Computed values

orthorhombic Ba2Sr3Pd in Immm, orthorhombic; r²SCAN; mean atomic volume 51.1 A^3/atom
trigonal Y2AgIn3 in P3m1, trigonal; r²SCAN; mean atomic volume 24.8 A^3/atom
Pd4CuAs2 in P4/mmm; r²SCAN; mean atomic volume 15.5 A^3/atom
La2Mg3Cu2Al in Cm; r²SCAN; mean atomic volume 22.4 A^3/atom
tetragonal LaMg2AuSn in I4mm, tetragonal; r²SCAN; mean atomic volume 24.8 A^3/atom
LaAg6F12 in R-3; r²SCAN; mean atomic volume 15.8 A^3/atom
K2MnSnF6 in R-3; r2SCAN+U; mean atomic volume 16.7 A^3/atom
tetragonal V4WCr5 in P4/mmm, tetragonal; r²SCAN; mean atomic volume 12.9 A^3/atom
GdMnCl6 in C2; r2SCAN+U+rVV10; mean atomic volume 26.4 A^3/atom
orthorhombic MgPdZn2 in Pmmn, orthorhombic; r²SCAN; mean atomic volume 14.9 A^3/atom
tetragonal K2ReCl4F2 in I4/mmm, tetragonal; r2SCAN+rVV10; mean atomic volume 22.7 A^3/atom
monoclinic Hf2Nb4C3As3 in C2/c, monoclinic; r²SCAN; mean atomic volume 14.8 A^3/atom